Simulation summary

crystal & case & functional & remark & result \\
\hline
the reaction CH3CC* → CH2CC* + H* on Al/Cu-terminated η2-CuAl(001) (axes b < c < a) & - & optB88-vdW//rev-vdW-DF2 & not checked against measurements & reaction energy relative to isolated adsorbed species, without coadsorbate interactions 0.03 eV \\
Al–ligand bond scission on Al-terminated NiAl(100) (Al(CH$_3$CH(CH$_2$)CH$_3$)F$_2$* → AlF$_2$* + CH$_3$CH(CH$_2$)CH$_3$*) & - & r²SCAN+rVV10//rev-vdW-DF2 & this method puts whole depositions too far uphill & reaction energy relative to isolated adsorbed species, without coadsorbate interactions 0.18 eV \\
reaction SiH3CH3* → SiH2CH3* + H* on Si-terminated MnP-type RhSi(011) (axes b < a < c) precovered with 4.4 PF3 per nm² & A = 1.58 nm² & r²SCAN+rVV10//rev-vdW-DF2 & not checked against measurements & reaction energy relative to isolated adsorbed species, without coadsorbate interactions -0.80 eV \\
dissociation of adsorbed BH$_3$ to adsorbed BH$_2$ and H on Mo(110) with 2.3 preadsorbed acetylacetonate ligands per nm² & 1.75 nm² cell, acac: acetylacetonate & RPBE//rev-vdW-DF2 & not checked against measurements; the layer rearranges into a higher form than its reference, and a lower one may exist; the layer has a lower arrangement that the search missed & reaction energy relative to isolated adsorbed species, without coadsorbate interactions 0.14 eV \\
*CHCOH → *CHCO + *H on the Al/Ru-terminated RuAl(110) facet & - & rev-vdW-DF2 & not checked against measurements & reaction energy relative to isolated adsorbed species, without coadsorbate interactions -0.39 eV \\
dimerized Ge(100)-(2×1) with one terminal Ge-H bond per dimer atom & etch step (*Ge)GeF3 → *GeF + GeF2(g) (GeF2 leaving; once the site has reacted with 2 HF), in-plane cell area of 1.28 nm² & HSE06-D3(BJ)//r²SCAN+rVV10 & r2SCAN+rVV10 missed its lab check on desorption; may include the relief of strain in an etched pit & energy of reaction to form the isolated products 1.23 eV \\
dissociation of adsorbed CH$_2$NH$_2$ into adsorbed CH$_2$NH and H on Pt(111) & - & optB88-vdW//rev-vdW-DF2 & not checked against measurements & reaction energy relative to isolated adsorbed species, without coadsorbate interactions 0.48 eV \\
AlN(10-10), with one NH2 on each top Al and one H on each top N & etch step *Al + *NH + HF(g) + NH3(g) → *Al-F + *NH-H + NH3(g) (HF splitting its H-F bond over Al and NH, with NH3 as the proton's relay), 0.93 nm² cell & r²SCAN+rVV10 & not checked against measurements; other bonds change too & E(separated products) − E(separated reactants) -0.79 eV; energy of reaction from infinitely separated reactants to surface-bound products prior to desorption -1.49 eV; desorption energy of the gas-phase product 0.70 eV \\
Si(100)(2×1)-Cl, one Cl atop each dimer atom & etch step (*Si)2SiCl2 + F(g) → (*Si)SiCl2F + *Si• (F• breaking the Si-Si back bond; once the site has reacted with 1 Cl2), cell area 1.18 nm² & HSE06-D3(BJ)//r²SCAN+rVV10 with a ωB97M-V cluster correction & not checked against measurements; includes the strain of a crowded layer; the path was followed in a higher electronic state & ΔE$_{rxn}$ (separated reactants → product) -4.79 eV \\
otherwise unpassivated InN(11$\bar{2}$0) surface & reaction OH* → O* + H* (decomposition of an adsorbed fragment; the group's H moves to a surface N atom that is three or more bonds from its site, and its O atom bonds to a surface In atom that is two bonds from its site) at two bonded surface atoms (In-OH and N-H), surface supercell of 1.40 nm² & RPBE//r²SCAN+rVV10 & not checked against measurements; the reference surface relaxed to a lower form & reaction energy (negative = exothermic) 0.60 eV \\
reaction SiH$_4$* + Br* → SiH$_3$* + HBr* on Si-terminated TaSi$_2$(10$\bar{1}$2) precovered with 7.9 Br per nm² & A = 1.53 nm² & optB88-vdW//rev-vdW-DF2 & not checked against measurements; the surface itself rearranges; it may split as it lands; the layer rearranges into a higher form than its reference, and a lower one may exist; an adsorbed state may be short-lived; the layer has a lower arrangement that the search missed; may include a further rebuilding of the surface & reaction energy relative to isolated adsorbed species, without coadsorbate interactions 0.67 eV \\
CH$_3$CH(CH$_3$)CH$_3$* → CH$_3$CH(CH$_2$)CH$_3$* + H* on D0₂₃-ZrAl$_3$(110), Al-terminated & - & rev-vdW-DF2 & not checked against measurements & reaction energy relative to isolated adsorbed species, without coadsorbate interactions 0.19 eV \\
reaction Ru(chd)(CO)3* → Ru(chd)(CO)2* + CO* on Ru(10-11) & chd: 1,3-cyclohexadiene & optB88-vdW//rev-vdW-DF2 & this method puts whole depositions too far uphill & reaction energy relative to isolated adsorbed species, without coadsorbate interactions -0.57 eV \\
fragmentation of adsorbed Al(C$_2$H$_5$)$_2$Cl into Al(C$_2$H$_5$)Cl and C$_2$H$_5$ adspecies on Al-terminated Ni$_2$Al$_3$(10$\bar{1}$1) & - & optB88-vdW//rev-vdW-DF2 & this method puts whole depositions too far uphill & reaction energy relative to isolated adsorbed species, without coadsorbate interactions -0.28 eV \\
splitting of CHCHO* into co-products HCO* and CH* on the (100) face of rhodium & - & optB88-vdW//rev-vdW-DF2 & not checked against measurements & reaction energy relative to isolated adsorbed species, without coadsorbate interactions -0.58 eV \\
a-GeSe & reaction Ge-Ge + CH3OH → Ge-OCH3 + H-Ge of one molecule with one Ge-Ge bond, typical single bond, r = 2.6 Å, attacked Ge (3 Se, 1 Ge), leaving Ge (2 Se, 1 Ge, at 94° and 103° to the bond) & PBE0-D3(BJ) on r²SCAN+rVV10 geometries & the same calculation in r2SCAN+rVV10 missed its lab check on reaction energies; a learned potential made the glass; the attacked bond doesn't fully break & energy of the product minus that of the free molecule plus the empty glass 0.85 eV \\
amorphous GeSe2 & reaction Se-Se + CH3OH → Se-OCH3 + H-Se of one molecule with one Se-Se bond, mean over 3 typical bonds & r²SCAN on r²SCAN+rVV10 geometries & the same calculation in r2SCAN+rVV10 missed its lab check on reaction energies; a learned potential made the glass; at some sites it includes a lasting rearrangement of the glass & energy of the product minus that of the free molecule plus the empty glass 1.47 eV \\
the reaction Ti(NH2)Cp2* → Ti(NH2)(Cp)* + (Cp)* on N/Ti-terminated TiN(100) & - & rev-vdW-DF2 & this method puts whole depositions too far uphill & reaction energy relative to isolated adsorbed species, without coadsorbate interactions -0.02 eV \\
a-Hf$_2$Si$_2$O$_5$N$_2$ & reaction Si-N + H2 → Si-H + H-N of one molecule with one Si-N bond, at one 1.68 Å bond picked for a low transition state, with the attacked Si bonded to 2 O and 2 N, and the leaving N to 2 Si and 1 Hf at angles of 121° and 128° to the bond & r²SCAN on r²SCAN+rVV10 geometries & the same calculation in r2SCAN+rVV10 missed its lab check on reaction energies; a learned potential made the glass; other bonds change too; the search is unsure in glasses with a metal; the attacked bond doesn't fully break & energy of the product minus that of the free molecule plus the empty glass 0.48 eV \\
amorphous SiO2 with 4.1 OH per nm² & reaction O-H* + O-Cu(acac)* → (O)2Cu* + Hacac (later ligand exchange; following O-H* + Cu(acac)2 → O-Cu(acac)* + Hacac; the grafted Cu is bonded to one O and one OH of the surface), 1.45 nm² cell & rev-vdW-DF2//r²SCAN+rVV10 & not checked against measurements; may be largely strain; one patch of a glass that a learned potential made & reaction energy ΔE$_r$ to the isolated products 1.69 eV; E$_{rxn}$, adsorbed final state, no desorption 0.77 eV; desorption energy of the gaseous product 0.92 eV \\
F-doped silicon oxide (SiOF) with 7 at.% F (amorphous Si$_{36}$F$_8$O$_{68}$ model) & reaction Si-F + H2S → Si-SH + HF of one molecule with one Si-F bond, at one 1.58 Å bond picked for a low transition state and for a low product, with the attacked Si bonded to 1 F and 3 O, and the leaving F to 1 Si & PBE0-D3(BJ) on r²SCAN+rVV10 geometries & the same calculation in r2SCAN+rVV10 missed its lab check on reaction energies; the glass is a bond-switching model & reaction energy (relative to the gas-phase molecule and pristine glass, by-product in the gas phase, negative if exothermic) 0.63 eV \\
cyclo[CH(SiH)CHCHCHCH]* -> cyclo[CH(Si)CHCHCHCH]* + H* on Si-terminated Mo$_5$Si$_3$(110) & - & r²SCAN+rVV10//rev-vdW-DF2 & not checked against measurements & reaction energy relative to isolated adsorbed species, without coadsorbate interactions -0.21 eV \\
five-coordinate site of GaF$_3$(01$\bar{1}$2) & ligand transfer F* + AlCl3 → Cl* + AlFCl2, which hands Cl to a top Ga atom (originally bonded to 5 F), cell area 2.01 nm² & r²SCAN+rVV10 & not checked against measurements; the ligand ends on another atom & E$_{rxn}$, isolated reactants to isolated products -0.44 eV \\
(0001) LaF$_3$ & ligand transfer F* + Al(CH3)2(OCH3) → OCH3* + AlF(CH3)2, which hands OCH3 to a top La atom (originally bonded to 9 F), cell area 1.33 nm² & HSE06-D3(BJ)//r²SCAN+rVV10 & not checked against measurements; other bonds change too & E$_{rxn}$, isolated reactants to isolated products -0.08 eV; energy change from the separated reactants to the products as adsorbed, desorption not included -2.11 eV; product desorption energy 2.03 eV \\
elementary step MoO* → Mo* + O* on the Si-terminated Mo$_3$Si(110) surface bearing 14.8 pre-adsorbed Si per nm² & A = 1.35 nm² & RPBE//rev-vdW-DF2 & this method puts whole depositions too far uphill; the surface itself rearranges; an adsorbed state may be short-lived; the layer has a lower arrangement that the search missed & reaction energy relative to isolated adsorbed species, without coadsorbate interactions -0.53 eV \\
the reaction CoH(PF3)4* + H* → Co(PF3)4* + H2* on Co/Si-terminated CoSi2(110) & - & r²SCAN+rVV10//rev-vdW-DF2 & this method puts whole depositions too far uphill & reaction energy relative to isolated adsorbed species, without coadsorbate interactions 0.55 eV \\
SiH$_2$I$_2$(a) → SiHI$_2$(a) + H(a) on Si-terminated NiSi$_2$(111) predosed to a coverage of 15.6 Ni atoms/nm² & A = 1.15 nm² & RPBE//rev-vdW-DF2 & not checked against measurements; an adsorbed state may be short-lived; it may split as it lands & reaction energy relative to isolated adsorbed species, without coadsorbate interactions -0.07 eV \\
Ta(110) at a terrace loading of 0.8 F/nm² & etch step *TaF + *F → TaF2(g) (the Ta is an adatom, and takes F from the terrace), cell area 1.23 nm² & r²SCAN+rVV10 & not checked against measurements & energy of reaction to the adsorbed products, desorption energy not included -0.34 eV \\
surface reaction MoCl$_4$* + SiI$_3$* → MoCl$_3$* + SiClI$_3$* on the mixed Mo/Si-terminated (110) surface of tetragonal MoSi$_2$ & - & r²SCAN+rVV10//rev-vdW-DF2 & this method puts whole depositions too far uphill & reaction energy relative to isolated adsorbed species, without coadsorbate interactions 0.85 eV \\
the reaction Si2H6* + Cl* → SiH3SiH2* + HCl* on Ni/Si-terminated NiSi(111) precovered with 6.9 Cl per nm² & 1.16 nm² cell & r²SCAN+rVV10//rev-vdW-DF2 & not checked against measurements; the layer rearranges into a higher form than its reference, and a lower one may exist & reaction energy relative to isolated adsorbed species, without coadsorbate interactions 0.18 eV \\
reaction H2* + Cl* → HCl* + H* on Ru/Si-terminated CsCl-type RuSi(110) precovered with 8.2 Cl per nm² & A = 0.97 nm² & optB88-vdW//rev-vdW-DF2 & not checked against measurements; the layer rearranges into a higher form than its reference, and a lower one may exist; the surface itself rearranges; the layer rearranges into a lower form than its reference; the layer has a lower arrangement that the search missed; the search may have missed a lower arrangement of the layer & reaction energy relative to isolated adsorbed species, without coadsorbate interactions 0.18 eV \\
a-Ta$_2$O$_5$ & reaction Ta-O + HCl → Ta-Cl + H-O of one molecule with one Ta-O bond, one bond selected for low E$_{TS}$, r = 1.89 Å, CN(attacked Ta) = 5 O, CN(leaving O) = 2 Ta, θ(Ta–O–Ta) = 160° & rev-vdW-DF2 on r²SCAN+rVV10 geometries & the same calculation in r2SCAN+rVV10 missed its lab check on reaction energies; a learned potential made the glass; the search is unsure in glasses with a metal; the attacked bond doesn't fully break & energy of the product minus that of the free molecule plus the empty glass 0.22 eV \\